DFT results

formula & symmetry & functional & avg. Bader vol. (Na) [Å³] & avg. Bader vol. (Y) [Å³] & avg. Bader vol. (Zr) [Å³] & avg. Bader vol. (S) [Å³] \\
\hline
ZrYNaS$_4$ & P2/m & DFT-r2SCAN & 9.8 & 13.9 & 12.6 & 32.9 \\